Compound; Symmetry; Functional; ρ (I ∥ a) at room temperature [micro-ohm cm]; Resistivity parallel to c at room temperature [micro-ohm cm]
LaIrGe; I4₁md; r2SCAN meta-GGA; 87; 84
Hf₄BiAsP₂; P6̄m2; r2SCAN meta-GGA; 30; 58